First-principles data

A (0 0 1)-oriented surface of yttrium gallium nitride Y4Ga2N [I4/mmm] (thickness t = 14.8 Å) was studied in HSE06 hybrid DFT, where its density of states within about 0.2 eV of the Fermi level equals 0.448 states/eV per atom.
A (10-10)-oriented surface of Mg-Ir-Cu-In compound Mg3Ir2CuIn3 [P-62m] (thickness t = 13.2 Å) was studied in TM (remark: doubtful), where its density of states within about 0.2 eV of the Fermi level equals 0.413 states/eV per atom.
A (11-20)-oriented surface of Ag-Al compound Ag3Al [P-6m2] (thickness t = 5.8 Å) was studied in HISS (remark: doubtful), where its density of states within about 0.2 eV of the Fermi level equals 0.262 states/eV per atom.
Within r2SCAN+rVV10, the (001) surface of YNi2Zn [Pmma] (6.5 Å film) is found to have a density of states within about 0.2 eV of the Fermi level of 0.590 states/eV per atom.
Within GGA-PBEsol, La2AsSe [I41/amd] is found to have a density of states within about 0.2 eV of the Fermi level of 0.402 states/eV per atom, a shear modulus (Hill average) of 41.29 GPa, a Young's modulus (Hill average) of 104.7 GPa, an elastic constant C11 of 186.9 GPa, an elastic constant C12 of 19.91 GPa and an elastic constant C13 of 20.11 GPa.
A sheet of NbS2 [P-6m2] (4 layers) was studied in r2SCAN+D3(BJ), where its density of states within about 0.2 eV of the Fermi level equals 0.903 states/eV per atom.
A (1 0 0)-oriented surface of barium cobalt silicide BaCoSi2 [Pmmn] (thickness t = 9.7 Å) was studied in r2SCAN meta-GGA, where its density of states within about 0.2 eV of the Fermi level equals 0.706 states/eV per atom.
Within EV93, a (1 0 0)-oriented surface of Ta-Rh compound Ta8Rh [I4/mmm] (thickness t = 9.7 Å) is found to have a density of states within about 0.2 eV of the Fermi level of 0.979 states/eV per atom.
Within GGA-PBEsol, a (0 1 0)-oriented surface of Ti-Ni-Cu compound TiNiCu2 [P21/m] (thickness t = 7.5 Å) is found to have a density of states within about 0.2 eV of the Fermi level of 0.768 states/eV per atom.
the strontium lanthanum iridium germanide SrLaIr2Ge4 [Amm2] was studied in v2-sregTM, where its density of states within about 0.2 eV of the Fermi level equals 0.482 states/eV per atom.
A (1 0 0)-oriented surface of La-Ru-Ir-Ga compound LaRuIrGa2 [I-4m2] (thickness t = 6.5 Å) was studied in r2SCAN meta-GGA, where its density of states within about 0.2 eV of the Fermi level equals 0.599 states/eV per atom.
the U-Au-Al compound UAu2Al2 [Cmme] was studied in HSE03 (remark: not the ground state), where its density of states within about 0.2 eV of the Fermi level equals 0.503 states/eV per atom, its spin polarisation near the Fermi level equals 13.90 % and its largest spin moment on one atom equals 2.724 μB.
A thin (0001)-oriented layer of Zr-Cu-Zn compound Zr2CuZn6 (roughly 11 angstroms thick, using the ordered phase's crystallographic axes, outermost zinc atoms replaced by silver) was studied in r2SCAN meta-GGA, where its density of states within about 0.2 eV of the Fermi level equals 0.574 states/eV per atom.
Within GGA-PBEsol, a (1 1 0)-oriented surface of radium yttrium molybdenum oxide Ra2YMoO6 [Fm-3m] (thickness t = 8.9 Å) is found to have a density of states within about 0.2 eV of the Fermi level of 0.481 states/eV per atom.
Within GGA-PBEsol, a (0 1 0)-oriented surface of Mn-Al compound MnAl2 [Fddd] (thickness t = 5.9 Å) is found to have a density of states within about 0.2 eV of the Fermi level of 0.678 states/eV per atom, a spin polarisation near the Fermi level of -63.35 % and a largest spin moment on one atom of 2.408 μB.
Sc5SiTe4 (1 0 0) [I4/m] (thickness t = 13.6 Å) was studied in r2SCAN+D3(BJ)-ATM, where its density of states within about 0.2 eV of the Fermi level equals 0.653 states/eV per atom.
A (1 1 0)-oriented surface of Pt-Ag-Cu compound PtAgCu2 [P4/mmm] (thickness t = 5.9 Å) was studied in EV93 (remark: doubtful), where its density of states within about 0.2 eV of the Fermi level equals 0.378 states/eV per atom.
A (10-10)-oriented surface of titanium copper germanide Ti3Cu4Ge2 [P-62m] (thickness t = 15.9 Å) was studied in GGA-PBEsol, where its density of states within about 0.2 eV of the Fermi level equals 0.614 states/eV per atom.
Within HSE06 hybrid DFT, the (100) surface of AgCu6 [Immm] (5.3 Å film) is found to have a density of states within about 0.2 eV of the Fermi level of 0.287 states/eV per atom.
A (11-20)-oriented surface of Ag-Cu-Al compound AgCuAl4 [P3m1] (thickness t = 5.7 Å) was studied in r2SCAN meta-GGA (remark: doubtful: the cells may differ in a second way, such as a distortion that only some of them made, so their differences needn't come from the stated change), where its density of states within about 0.2 eV of the Fermi level equals 0.332 states/eV per atom.
A (1 1 0)-oriented surface of Sr-Cu-In compound Sr3Cu2In4 [C2/m] (thickness t = 17.2 Å) was studied in vdW-DF3-opt2 (remark: doubtful: the cells may differ in a second way, such as a distortion that only some of them made, so their differences needn't come from the stated change), where its density of states within about 0.2 eV of the Fermi level equals 0.674 states/eV per atom.
Within HSE06 hybrid DFT, the (100) surface of Zr2PtSi2 [Immm] (7.6 Å film) is found to have a density of states within about 0.2 eV of the Fermi level of 0.506 states/eV per atom.
Within r2SCAN+SOC, the (100) surface of Pd5Sn [C2/m] (16.5 Å film) is found to have a density of states within about 0.2 eV of the Fermi level of 0.679 states/eV per atom.
Within PBEsol+SOC, the titanium gallium carbide Ti6Ga2C [Fm-3m] is found to have a density of states within about 0.2 eV of the Fermi level of 1.210 states/eV per atom, a largest spin moment on one atom of 0.235 μB and a largest orbital moment on one atom, in size of 0.003 μB.